First-principles data

| Crystal | System | Functional | Remark | Result |
|---|---|---|---|---|
| bare (1̄11) surface of monoclinic HfO₂ | surface Hf atom (bonded to 6 O and H, and to C of the adsorbate; 1.5 Å below the adsorbate-free surface's top heavy atom) beside intact adsorbed Hf(NEtMe)4, coverage 0.76 per nm² | HSE06 ΔSCF on r²SCAN+rVV10 geometries | its lab check passed, but had no case like this; less sure for a transition metal in a compound | core-level Hf 4f7/2 binding-energy shift (relative to the substrate's own line) 0.02 eV |
| low-cristobalite SiO₂ (101) facet terminated by single silanols at 4.9/nm² | Hf atom (in C6H19GaHfN3O2; bonded to O and 3 N) of the adsorbed product of the step Ga-O-H* + Hf(NMe2)4 → Ga-O-Hf(NMe2)3* + HNMe2 (earlier: GaMe3 binds at O-H and loses Me as CH4, then H2O replaces the grafted group's Me with OH, releasing CH4 (twice)), coverage 0.61 per nm² | HSE06 ΔSCF on r²SCAN+rVV10 geometries | not checked against measurements; the product may have lower forms; less sure for a transition metal in a compound | core-level Hf 4f7/2 binding-energy shift (relative to Hf bonded to 4 N in gaseous Hf(NMe2)4) 0.63 eV |